{"formula": "NbMo3S8", "sg": "Imm2", "case": "N substituting for S (NS) (site 4 of 4), 3.12% N", "xc": "GFN1-xTB (tight binding)", "remark": "doubtful: the average over energy may be far from the value at the Fermi level itself, and can even change the other way", "DOS within ~0.4 eV of EF [states/eV per atom]": 0.326}
{"formula": "Ta3W3Al2", "sg": "R32", "case": "Si substituting for Al, 12.5% Si", "xc": "DFT (PBEsol)", "remark": "doubtful", "DOS within ~0.4 eV of EF [states/eV per atom]": 0.662}
{"formula": "Ti3O5", "sg": "Cmcm", "xc": "r2SCAN meta-GGA", "DOS within ~0.4 eV of EF [states/eV per atom]": 0.391, "spin polarization near the Fermi level [%]": 77.36, "maximum local spin moment [Bohr magnetons]": 0.652}
{"formula": "WSiC2", "sg": "P6_3mc", "xc": "DFT-LDA", "DOS within ~0.4 eV of EF [states/eV per atom]": 0.453}
{"formula": "AuCd3", "sg": "Pm-3m", "case": "Ga substituting for Au (GaAu), 1 in 8", "xc": "DFT (PBEsol)", "DOS within ~0.4 eV of EF [states/eV per atom]": 0.279}
{"formula": "CsMn2P2", "sg": "I4/mmm", "case": "K substituting for Cs, 1 in 5", "xc": "r2SCAN meta-GGA", "DOS within ~0.4 eV of EF [states/eV per atom]": 0.516, "spin polarization near the Fermi level [%]": -41.49, "total spin magnetic moment of the cell [Bohr magnetons]": 20.14, "maximum local spin moment [Bohr magnetons]": 2.035}
{"formula": "ZrTa5C6", "sg": "P-3m1", "xc": "DFT (PBEsol)", "DOS within ~0.4 eV of EF [states/eV per atom]": 0.297, "Hill-averaged shear modulus GH [GPa]": 225.8, "Hill Young's modulus EH [GPa]": 550.2, "elastic stiffness constant C11 [GPa]": 611.9, "elastic stiffness constant C12 [GPa]": 161.2, "elastic stiffness constant C13 [GPa]": 202.3}
{"formula": "IrPtO4", "sg": "Cmmm", "case": "Cl substituting for O (next to 1 Ir and 2 Pt), 1 in 16", "xc": "DFT-LDA", "DOS within ~0.4 eV of EF [states/eV per atom]": 0.559}
{"formula": "SnSiGe2", "sg": "P3m1", "case": "V substituting for Sn, under +2% of biaxial strain in the (0001) plane, 1 in 9", "xc": "DFT-LDA", "DOS within ~0.4 eV of EF [states/eV per atom]": 0.188, "spin polarization near the Fermi level [%]": 28.92, "total spin magnetic moment of the cell [Bohr magnetons]": 1.106, "maximum local spin moment [Bohr magnetons]": 1.044}
{"formula": "Hf3Zr2TiC3N3", "sg": "P31m", "xc": "rev-vdW-DF2", "DOS within ~0.4 eV of EF [states/eV per atom]": 0.325}
{"formula": "ordered CaCd3Si0.5Ge0.5", "sg": "P4mm", "case": "In substituting for Cd (InCd) (next to 6 Cd, 1 Ge and 1 Si), 16.7% In", "xc": "DFT-LDA", "DOS within ~0.4 eV of EF [states/eV per atom]": 0.364}
{"formula": "CoRuSi4", "sg": "P4/mmm", "xc": "DFT-LDA", "DOS within ~0.4 eV of EF [states/eV per atom]": 0.409}
{"formula": "NbReSi", "sg": "P31m", "case": "Al substituting for Si (AlSi) (6-fold site), 1 in 9", "xc": "r²SCAN+SOC", "DOS within ~0.4 eV of EF [states/eV per atom]": 0.500}
{"formula": "YCI", "sg": "C2/m", "case": "neutral C self-interstitial (C_i), 24-atom cell", "xc": "DFT-LDA", "DOS within ~0.4 eV of EF [states/eV per atom]": 0.169}
{"formula": "NbWS2Te2", "sg": "P3m1", "case": "As substituting for Te (AsTe) (next to 3 W), 1 in 8", "xc": "PBE+D3(BJ)", "remark": "doubtful: the average over energy may be far from the value at the Fermi level itself, and can even change the other way", "DOS within ~0.4 eV of EF [states/eV per atom]": 0.594}
{"formula": "MoH", "sg": "P4_2/mmc", "case": "F substituting for H (FH), 25% F", "xc": "r2SCAN meta-GGA", "DOS within ~0.4 eV of EF [states/eV per atom]": 0.479}
{"formula": "SnGe7", "sg": "Amm2", "xc": "revPBE", "DOS within ~0.4 eV of EF [states/eV per atom]": 0.059}
{"formula": "ordered Hf0.5Ti0.5GaAs", "sg": "C2", "case": "Zr substituting for Ti (ZrTi), 1 in 6", "xc": "DFT (PBEsol)", "DOS within ~0.4 eV of EF [states/eV per atom]": 0.332}
{"formula": "TiWAl4", "sg": "Fdd2", "xc": "PBEsol+SOC", "DOS within ~0.4 eV of EF [states/eV per atom]": 0.598}
{"formula": "rock salt InSe", "sg": "Fm-3m", "xc": "AM05", "DOS within ~0.4 eV of EF [states/eV per atom]": 0.477}
{"formula": "ordered Ta0.5Nb1.5CN", "sg": "Pmm2", "xc": "DFT-LDA", "DOS within ~0.4 eV of EF [states/eV per atom]": 0.539}
{"formula": "CuAl7", "sg": "P2/m", "xc": "r2SCAN meta-GGA", "DOS within ~0.4 eV of EF [states/eV per atom]": 0.363}
{"formula": "CoNiSi4", "sg": "Pmmn", "xc": "DFT (PBEsol)", "DOS within ~0.4 eV of EF [states/eV per atom]": 0.201}
{"formula": "rhombohedral AlB4N4P", "sg": "No. 160", "case": "Zn replacing B (site 4 of 4), 1 in 16", "xc": "DFT-LDA", "DOS within ~0.4 eV of EF [states/eV per atom]": 0.070}
{"formula": "Si2CGe", "sg": "P3m1", "case": "N substituting for C (NC) (site 3 of 4), 1 in 12", "xc": "DFT (PBE)", "DOS within ~0.4 eV of EF [states/eV per atom]": 0.178}
{"formula": "PdNiGe", "sg": "P4/nmm", "case": "neutral Ni vacancy, 24-atom cell", "xc": "DFT (PBE)", "DOS within ~0.4 eV of EF [states/eV per atom]": 0.240}
{"formula": "NaGa4", "sg": "I4/mmm", "case": "Zr substituting for Na (ZrNa), 1 in 5", "xc": "DFT (PBEsol)", "DOS within ~0.4 eV of EF [states/eV per atom]": 0.276}
{"formula": "alpha-SnO", "sg": "P4/nmm", "xc": "r²SCAN+D3(BJ)", "DOS within ~0.4 eV of EF [states/eV per atom]": 0.033}
{"formula": "PdNiSi", "sg": "Cm", "xc": "r2SCAN meta-GGA", "DOS within ~0.4 eV of EF [states/eV per atom]": 0.251}
{"formula": "PtPdGeSi", "sg": "P21/m", "xc": "r2SCAN meta-GGA", "DOS within ~0.4 eV of EF [states/eV per atom]": 0.264}
{"formula": "Ba2YTi3O8", "sg": "P4/mmm", "case": "neutral O-site vacancy (VO) (site 3 of 3), 28-atom cell", "xc": "DFT (PBE)", "DOS within ~0.4 eV of EF [states/eV per atom]": 0.341}
{"formula": "W3GeSi5", "sg": "Fmm2", "case": "Mo substituting for W (MoW) (next to 1 Ge and 9 Si), 1 in 9", "xc": "DFT (PBE)", "DOS within ~0.4 eV of EF [states/eV per atom]": 0.142}